Calculated properties

Ga-Zn-O in the amorphous phase (Ga:Zn at. ratio 1:2), Zn atom (bonded to 5 O; to 4 O without the defect; 2.37 Å from the defect) at interstitial H (charge +1; as a hydroxyl; nearest metals Zn at 2.4 Å, Zn at 2.4 Å, Zn at 2.4 Å, Ga at 2.6 Å and Zn at 2.8 Å) / LAK on r2SCAN geometries (remark: such values missed their lab check; a learned potential made the glass; includes a lasting rearrangement of the glass) / quadrupole coupling C_Q of ⁶⁷Zn 7.7 MHz
monolayer MoS<sub>2</sub> containing Cl_S substitutional defects at 2.9 nm⁻², recoil ejection of Mo from the surface, kick along the outward normal to the Mo atom, which has 4 Mo-S and 2 Mo-Cl bonds to the surface and lies 1.90 Å below the highest atom, 1.40 nm² cell at 0 K, one trajectory after a recoil of 12.14 eV, the departing fragment being the kicked atoms with any ligands that hung on them, less any that have broken away / r2SCAN molecular dynamics / magnetic moment within the departing fragment's atomic spheres (at 140.9 fs) 2.52 μB / magnetic moment within the departing fragment's atomic spheres (at 174.57 fs) 2.78 μB / magnetic moment within the departing fragment's atomic spheres (at 211.35 fs) 2.55 μB / magnetic moment within the departing fragment's atomic spheres (at 307.38 fs) 2.12 μB / magnetic moment within the departing fragment's atomic spheres (at 369.62 fs) 2.38 μB / magnetic moment within the departing fragment's atomic spheres (at 407.02 fs) 1.71 μB